First-principles data

tetragonal zirconium orthogermanate (space group No. 88), Ge-site Pd, 1-in-4 replacement by DFT-PBEsol → substitution energy E_sub 5.38 eV
triclinic GaPO2S2 (space group No. 1), S-site Sb (site 1 of 2), 1-in-12 replacement by r2SCAN+rVV10 → substitution energy E_sub 2.41 eV
Ba2InTe4 (space group P21/m), La substituting for Ba (11-fold site), 1 in 8 by DFT-r2SCAN (remark: doubtful) → substitution energy E_sub 0.30 eV
orthorhombic Sr2ZnO3 (space group No. 62), O-site Br (site 1 of 3), 1-in-24 replacement by SevenNet-l3i5 (machine-learned potential) → substitution energy E_sub 2.61 eV
hexagonal MgLaSn (space group No. 194), Mg-site In, 1-in-12 replacement by r2SCAN+SOC → substitution energy E_sub 0.06 eV
triclinic Ga4P3Sb (space group No. 1), Sb-site Sn, 1-in-4 replacement by DFT (LDA) (remark: doubtful: it includes the strain energy of another functional's geometry) → substitution energy E_sub 0.69 eV
rhombohedral Sb2Te3 (space group R-3m), Lu substituting for Sb, 1 in 14 by HSE06+D3(BJ) → substitution energy E_sub -3.53 eV
hexagonal HfNbCS (space group No. 187), Nb-site Ta, 1-in-8 replacement by DFT-HSE06 → substitution energy E_sub 0.19 eV
rhombohedral HfAs (space group No. 160), Hf-site Zr (site 2 of 2), 1-in-14 replacement by r2SCAN+SOC (remark: doubtful: it includes the strain energy of another functional's geometry) → substitution energy E_sub -0.45 eV
Mg3La4Y (space group P4/mmm), Ba substituting for La (13-fold site), 1 in 16 by SevenNet-0 (machine-learned potential) → substitution energy E_sub 0.47 eV
trigonal TaW2MoP4 (space group No. 156), P-site S (next to 3 Mo and 3 W), 1-in-16 replacement by DFT-r2SCAN → substitution energy E_sub 0.75 eV
orthorhombic CoNiGe4 (space group No. 69), Ge-site Al, 1-in-16 replacement by optB88-vdW (remark: doubtful: it includes the strain energy of another functional's geometry) → substitution energy E_sub -0.78 eV
LaAlO3 (space group Imma), In substituting for Al, 1 in 12 by DFT-r2SCAN → substitution energy E_sub 5.34 eV
In3B3P5As (space group P3m1), Si substituting for B (next to 3 As and 1 P), 1 in 9 by PET-OMat-S (machine-learned potential) → substitution energy E_sub -0.26 eV
HfMoSn2Se8, Sn-site Bi in a sheet, 1-in-6 replacement by PET-MAD-S 1.6 (machine-learned potential) (remark: doubtful: the cells may differ in a second way, such as a distortion that only some of them made, so their differences needn't come from the stated change) → substitution energy E_sub 0.40 eV
MgCd2Te3 (space group Cc), Pb substituting for Cd (site 2 of 2), 1 in 12 by DFT-r2SCAN → substitution energy E_sub 0.84 eV